DFT results

| Formula | Symmetry | Case | Functional | Remark | Result | measured |
|---|---|---|---|---|---|---|
| Fe7Cr6 | R-3m | - | r²SCAN | doubtful | magnetic moment per atom 0.79 μB/atom | - |
| orthorhombic Ni3Ti | Pmmn | - | PET-OMat-S (machine-learned potential) | - | arithmetic mean of the Voigt and Reuss shear moduli 73.51 GPa; VRH Young's modulus 195.3 GPa; E − E(P63/mmc) 43.90 meV per atom; Poisson's ratio νH in the Hill approximation 0.328; polycrystalline longitudinal sound velocity 6.030 km s⁻¹; aggregate shear-wave velocity VS 3.048 km s⁻¹ | - |
| ST12 Si | - | - | SevenNet-0 (machine-learned potential) | - | arithmetic mean of the Voigt and Reuss shear moduli 18.41 GPa; VRH Young's modulus 48.81 GPa; elastic stiffness c11 85.66 GPa; elastic stiffness c12 43.00 GPa; elastic stiffness c13 33.54 GPa; elastic stiffness c33 49.64 GPa | Si (Fd-3m): shear modulus 65 GPa (single crystal, approximate), Young's modulus 161 GPa (polycrystal, approximate value) |
| trigonal Pt2VS2Se4 | P3m1 | spin-paired calculation | rev-vdW-DF2 | - | density of states within about 0.4 eV of the Fermi energy 0.472 states/eV per atom; energy relative to the ferromagnetically initialized configuration 133.8 meV per V atom | - |
| tetragonal TcRb2CsO4 | I-4 | - | HSEsol | - | calculated smallest valence-to-conduction band gap at the same k-point 2.700 eV | - |
| rhombohedral BiYRbH | R3m | constrained to the RbInBiH lattice | MS2 | doubtful | electron band mass 1.78 m_0 | - |
| triclinic C14H14N4O4 | P-1 | (100) in-plane biaxial strain of +4.5% | HSE06+D3 | - | calculated electronic band gap 3.23 eV | - |
| tetragonal Li2SrO2 | I4_1/amd | - | LDA+U | - | calculated smallest valence-to-conduction band gap at the same k-point 3.226 eV | - |